DFT results

Compound; Space group; Case; Theory; Remark; Result
tetragonal PbTiO3; P4mm, no. 99; Si on the O site, site 1b, first coordination shell 1 × Ti, average site–Ti distance 1.76 Å; DD-RSH-CAM; this charge state isn't settled; "nearest-neighbor Si-O distance (charge state +6) 1.67 angstrom; off-center distance of the Si dopant, charge state +6 3.59 angstrom; nearest-neighbor Si-Ti distance (charge state -2) 2.33 angstrom; off-center distance of the Si dopant, charge state -2 0.13 angstrom"
pristine surface of amorphous InGaZnO4; -; "C atom (bonded to H and 2 C; one of 6 alike) of intact adsorbed MgCp2, θ = 0.86 nm⁻²"; HSE06 ΔSCF on r2SCAN+rVV10 geometries; "not checked against measurements; one small patch, and a learned potential made the glass; partly dissociated, with a bond stretched by over 18%; at best metastable, as a reacted form is lower"; C 1s binding energy minus that of C bonded to H, 2 C and Mg in gaseous MgCp2 -0.41 eV
reaction Mo(C2H4)(CO)5(g) + e⁻ → Mo(C2H4)(CO)4⁺(g) + CO(g) + 2e⁻; -; -; r2SCAN-D4//ωB97X-D3(BJ); not checked against measurements; thermochemical threshold at 0 K 9.52 eV
antipolar o-HfO2 (Pbca); -; pinned to the (111) surface mesh of the polar phase at +3% biaxial strain, own lowest-energy film orientation; r2SCAN+rVV10; -; "mean Bader charge on Hf atoms 2.74 e; mean Bader charge on O atoms -1.37 e"
*SiI3 → *SiI2 + *I over Mo(321); -; -; rev-vdW-DF2; "a reactant or product has no intact minimum; further bonds break past the saddle"; "length of the breaking I-Si bond in the transition state 2.90 angstrom; imaginary frequency of the transition state (magnitude, rigid slab) 35 1/cm; total net Bader charge of the adsorbed species in the TS geometry -0.80 e; ZPE difference between transition state and initial state 0.00 eV"
Ga,Ta-codoped polar orthorhombic ZrO2 (Pca2₁) with 3.12% Ga and 3.12% Ta on the cation sites; -; zero external stress, random alloy modelled by one Zr30GaTaO64 SQS; HSE; not checked against measurements; "bulk modulus (Voigt–Reuss–Hill average) 196 GPa; shear modulus (Voigt–Reuss–Hill average) 103 GPa"
hydroxylated α-cristobalite SiO2(101) (single silanols, 4.9 OH/nm²); -; "reaction O-InMe2* + O → O-InMe(CH2)* + OH (hydrogen abstraction by a radical; following O-H* + InMe3 → O-InMe2* + CH4; the grafted In is bonded to one O and one OH of the surface), computational cell spanning 1.63 nm^2"; rev-vdW-DF2//r2SCAN+rVV10; not checked against measurements; "reaction energy from separated reactants to separated products -0.08 eV; energy of reaction with all products still adsorbed, relative to the isolated reactants -0.47 eV; E_des of the gas-phase product 0.39 eV"
MgO; Fm-3m, no. 225; K on the Mg site, [defect] = 1×10²⁰ cm⁻³, q = -1, ignoring scattering from mobile carriers; r2SCAN + T-matrix and Boltzmann transport; "this method missed its lab check on dopants that give free carriers; the defect's scattering is probably a little low"; "200 K lattice thermal conductivity 64.2 W/(m·K); 400 K lattice thermal conductivity 32.0 W/(m·K); 600 K lattice thermal conductivity 21.1 W/(m·K)"
the aqueous equilibrium [Ce(H2O)8]³⁺ + C2H3O2⁻ ⇌ [Ce(C2H3O2)(H2O)7]²⁺ + H2O; -; ligand, in any protonation state: acetate; r2SCAN-D4/SMD//B3LYP-D4 with no outer waters; "the same calculation in ωB97M-V/SMD missed its lab check; the method's mean absolute error on like measurements is 8.8 log units; Ce's f orbital was held fixed, which can move it by several kJ/mol"; log K for binding at 25 °C 8.2
purple plague (AuAl2); Fm-3m; -; LAK; not checked against measurements; "Fermi surface area (both spin channels included) 30.0 Å⁻²; average Fermi velocity 12.6 ×10⁵ m/s; Fermi-level DOS per atom 0.290 states/(eV atom)"
sandwich of non-crystalline HfO2 between TiN(001) slabs (oxygen content raised by 5.2 atoms per nm²); -; "C on O's site (in the electrode's outer plane; nearest its centre are C at 0.0 Å, N at 1.4 Å and Ti at 2.1 Å) in a stack"; PBEsol on r2SCAN geometries; "atoms' shifts narrowly missed their lab check; one small model of the interface; the stack has a lower, rebuilt form; includes a wider rearrangement of the stack; atoms move off their sites"; "change in initial-state N 1s binding energy caused by the defect at one atom 1.4 Å from its centre 0.41 eV; defect-induced initial-state Ti 2p binding-energy shift for one atom 2.1 Å from the defect center (lower-valued of 2 site types at that distance) -0.19 eV; defect-induced initial-state Ti 2p binding-energy shift for one atom 2.1 Å from the defect center (higher-valued of 2 site types at that distance) -0.03 eV; defect-induced Ti 2p BE shift without final-state effects (one atom 2.2 Å from the defect center, 3rd highest signed value of the 3 site types there) -0.23 eV; defect-induced initial-state Ti 2p binding-energy shift for one atom 2.2 Å from the defect center (2nd highest value among 3 site types at that distance) -0.14 eV; initial-state ΔBE(Ti 2p) due to the defect (single atom, highest ΔBE of 3 site types 2.2 Å from defect center) -0.05 eV"
amorphous Ga2O3; -; "Ga atom (neighbours O at 1.85, 1.86 and 1.87 Å; H at 1.93 Å; nearest metal Ga at 2.71 Å; 1.65 Å from the defect) at an O vacancy holding one H (charge 0; as H on metal; the missing O was bonded to 3 Ga; nearest metals Ga at 1.6 Å, Ga at 1.8 Å, Ga at 2.0 Å, Ga at 3.2 Å and Ga at 3.4 Å)"; LAK on r2SCAN geometries; "not checked against measurements; a learned potential made the glass; the isotropic part lacks core polarization; this form is never the stable one in HSE06"; "isotropic ⁶⁹Ga hyperfine interaction A_iso 1211 MHz; ⁶⁹Ga principal HFCC (smallest in magnitude) 1162 MHz; principal ⁶⁹Ga hyperfine coupling constant of intermediate magnitude 1166 MHz; largest-magnitude ⁶⁹Ga A-tensor principal component 1304 MHz"
interstitial O2 in a-InGaZnO with In:Ga:Zn = 1:3:6; -; void-adjacent site whose q = 0 configuration is triplet O2 with neither O metal-bound; HSE06 (relaxed in HSE06); "a learned potential made the glass; not checked against measurements, and a related check on crystals missed; one site in one model; includes a lasting rearrangement of the glass"; defect correlation energy U_eff 0.21 eV
bixbyite In2O3; Ia-3, no. 206; As on the O site, 1×10²⁰ cm⁻³ defects in the +1 charge state, As displaced from the lattice site on relaxation, without phonon–carrier scattering; HSE06 (partly with r2SCAN force constants) + T-matrix and Boltzmann transport; "the same calculation in r2SCAN missed its lab check on dopants that give free carriers; the defect's scattering is probably a little low"; "200 K lattice thermal conductivity 14.1 W/(m·K); 400 K lattice thermal conductivity 7.39 W/(m·K); 600 K lattice thermal conductivity 5.32 W/(m·K)"
Pca2₁ ZrO2 with 6.25% Ti on the cation sites; -; (111) film biaxially strained by +2%, one Zr30Ti2O64 SQS, P reversal in 32 f.u., lowest path found, path unconstrained; HSE06 on r2SCAN+rVV10 geometries; -; calculated band gap Eg (at the transition state) 4.94 eV
the gas-phase reaction AsI3 → AsI2 + I; -; -; PBE0-D3(BJ); -; "bond dissociation enthalpy, ΔH_298 183.2 kJ mol⁻¹; reaction entropy at 298 K and 1 bar 138 J/(mol K)"
clean C54 TiSi2(001) surface; -; Mo atom (bonded to 2 O and 2 Cl, and to 2 Si and Ti of the surface) of intact adsorbed MoO2Cl2, θ = 0.64 nm⁻²; RPBE ΔSCF on r2SCAN+rVV10 geometries; "not checked against measurements; the thin slab distorts; the surface is metastable, as it has a lower form; partly dissociated, with a bond stretched by over 18%; at best metastable, as a reacted form is lower; less sure for a transition metal in a compound"; Mo 3d5/2 core-level shift relative to Mo bonded to 2 O and 2 Cl in gas-phase MoO2Cl2 after adding the work function of the adsorbate-free surface -7.17 eV
second transition state in the aqueous cleavage of the Hf-N bond of Hf(OH)3-NH2 (a cluster model of the oxidised surface of a nitride of Hf) by HF with H3O⁺; -; "3 further explicit waters, etchant at 1 mol/L, its parts already together, a path on which the metal first binds the new group; at this point: Hf-N breaks"; ωB97M-V/SMD//B3LYP-D4; -; "Wiberg bond index (WBI) for the Hf-N bond to the departing group 0.08; IAO atomic charge at the Hf centre 1.84 e; IAO charge on the leaving N -0.84 e"
bare W(110); -; "reaction [C3H9O3Si]* + HfCp(NMe2)3 → NMe2* + [C3H9O3Si]Hf(C5H5)(NMe2)2* (HfCp(NMe2)3 = (cyclopentadienyl)tris(dimethylamido)hafnium) at a full inhibitor layer of trimethoxy(phenyl)silane (bound by SiPh(OMe)3 → SiC9H13O3* + ½ H2; 1.3 per nm²), 1.48 nm² cell"; r2SCAN+rVV10; -; "reacting Hf-O distance at the transition state 2.30 angstrom; reacting Hf-N distance at the transition state 2.44 angstrom; reacting N-W distance at the transition state 2.81 angstrom"
SiMe4 adsorbed on Ru(0001), with a full layer of H in fcc hollows; -; coverage 0.99 per nm², intact; r2SCAN+rVV10; -; minimum nonbonded H(ads)···Ru(surf) distance 3.06 angstrom
the gas-phase dissociative electron attachment e⁻ + RhOBr2 → RhOBr⁻ + Br; -; -; CCSD(T)//ωB97X-D3(BJ); "not checked against measurements; some of this molecule's thresholds have a large triples correction"; thermochemical threshold at 0 K -0.50 eV
H-terminated Si(100)-(2×1) (one H per dimer atom); -; "etch step (*Si)2(*SiH)SiH + HCl(g) → (*Si)2SiHCl + *SiH2 (HCl breaking the Si-Si dimer bond; biaxially strained by +2%), lateral cell size: 1.23 nm²"; HSE06-D3(BJ)//r2SCAN+rVV10 with a CCSD(T) cluster correction; not checked against measurements; "energy of adsorption before reaction (negative = favourable) -0.14 eV; reaction energy ΔEr (product relative to isolated reactants) -0.99 eV"
an isolated pair of neutral F and Sn atoms; -; lowest electronic state found, relative to the separate atoms; scalar-relativistic Hartree-Fock; not checked against measurements; "interatomic potential at 0.5 Å 905.4 eV; interatomic potential at 0.6 Å 509.8 eV; interatomic potential at 0.7 Å 302.1 eV; interatomic potential at 0.8 Å 187.5 eV; interatomic potential at 0.9 Å 120.2 eV; interatomic potential at 1 Å 76.31 eV"
gas-phase dissociative ionization e⁻ + NEt3 → CH3CH2N(CH2)CH2CH3 + CH3⁺ + 2 e⁻; -; parent molecule: triethylamine; CCSD(T)//ωB97X-D3(BJ); -; thermochemical threshold at 0 K 13.18 eV